First-principles data

compound  symmetry  functional  average volume per atom [A^3/atom]
WZnSiN4  Pm, #6  r2SCAN meta-GGA  9.9
In4C  P2_1/m, #11  r2SCAN meta-GGA  23.1